{"formula": "CdHg2Te3", "sg": "F222", "xc": "DFT (LDA)", "mean density of states in a window of roughly ±0.2 eV centred on EF [states/eV per atom]": 0.389}
{"formula": "NiPt4Al5", "sg": "#156", "xc": "DFT-r2SCAN", "ΔHf [eV atom⁻¹]": -0.50}
{"formula": "Ruddlesden-Popper K3Zn2F7", "xc": "DFT-PBEsol", "median optical excitation energy [eV]": 13.93}
{"formula": "InGaAlSb3", "sg": "I4mm", "xc": "r²SCAN-L", "mean density of states in a window of roughly ±0.2 eV centred on EF [states/eV per atom]": 0.479}